Computed values

With HISS, we obtain for a Ge-site vacancy close to the SiO2/Si0.25Ge0.75(001) interface with relaxed Si0.25Ge0.75 (3.3 Å into the Si0.25Ge0.75 from interface 2, at a site bonded to 3 Ge + 1 Si) (remark: one site in one model; one charge is only metastable; a nearby site is lower; a lower state of another sort isn't counted; the same calculation in HSE06 missed its lab check) a thermodynamic charge transition level ε(-2/-3) referenced to the Si0.25Ge0.75 valence band maximum of 1.41 eV.